When a (110) film of RhPdZnGa (thickness ~8 Å, Cd replacing the outermost Ga atoms) is calculated with BLYP (remark: doubtful), the electronic density of states near the Fermi level (within about 0.2 eV) is 0.442 states/eV per atom.

We ran DFT (r2SCAN) on ZrNbSn in #139 and found that its electronic density of states near the Fermi level (within about 0.2 eV) is 0.523 states/eV per atom.

When the (100) surface of Nb6WPd in I4/mmm (11.4 Å film) is calculated with HSE12, the electronic density of states near the Fermi level (within about 0.2 eV) is 0.696 states/eV per atom.

When the (100) surface of Sc3Se2S in Immm (3.7 Å film) is calculated with DFT (LDA), the electronic density of states near the Fermi level (within about 0.2 eV) is 0.798 states/eV per atom.

When a (001)-oriented surface of D0a MoNi3 (4.4-Å-thick slab) is calculated with DFT (PBEsol), the electronic density of states near the Fermi level (within about 0.2 eV) is 0.773 states/eV per atom.

We ran MS0 on Mg7In2 in #162 (remark: doubtful) and found that its electronic density of states near the Fermi level (within about 0.2 eV) is 0.318 states/eV per atom.

When LaPdGaAl2 in #44 is calculated with DFT (LDA), the electronic density of states near the Fermi level (within about 0.2 eV) is 0.483 states/eV per atom.

When the (001) surface of NbNi2 in I4/mmm (3.9 Å film) is calculated with hybrid DFT (HSE06), the electronic density of states near the Fermi level (within about 0.2 eV) is 0.894 states/eV per atom.

When a (110)-oriented surface of Zr5Rh4Cu in #123 (7.0-Å-thick slab) is calculated with r2SCAN+SOC, the electronic density of states near the Fermi level (within about 0.2 eV) is 0.661 states/eV per atom.

When a (110)-oriented surface of MgAg8Sn2 in #12 (7.9-Å-thick slab) is calculated with vdW-DF2, the electronic density of states near the Fermi level (within about 0.2 eV) is 0.447 states/eV per atom.

We ran DFT (r2SCAN) on Sc4ZrN5 in #71 and found that its electronic density of states near the Fermi level (within about 0.2 eV) is 0.141 states/eV per atom.

When a (11-20)-oriented surface of TiNb2Ru3 in #164 (6.6-Å-thick slab) is calculated with AM05, the electronic density of states near the Fermi level (within about 0.2 eV) is 0.748 states/eV per atom.

We ran HISS on a sheet of CrMnSe4 in #10 (1-layer) and found that its electronic density of states near the Fermi level (within about 0.2 eV) is 0.202 states/eV per atom, its spin polarization near the Fermi level is 44.05 % and its maximum local spin moment is 3.766 μ_B.

We ran HSE12+SOC on a (101) film of Lu2BiO2 (film thickness ~7 Å, plane indexed on the ordered lattice) and found that its electronic density of states near the Fermi level (within about 0.2 eV) is 0.188 states/eV per atom.

We ran DFT (LDA) on TiMnRhCo in #216 and found that its electronic density of states near the Fermi level (within about 0.2 eV) is 0.486 states/eV per atom, its mean Fermi velocity ⟨vF⟩ is 2.930 10⁵ m/s, its spin polarization near the Fermi level is -1.51 % and its maximum local spin moment is 3.263 μ_B.

When a (010)-oriented surface of ordered Cs0.5K0.5PtO2 in #38 (5.1-Å-thick slab) is calculated with DFT (r2SCAN) (remark: doubtful), the electronic density of states near the Fermi level (within about 0.2 eV) is 0.502 states/eV per atom.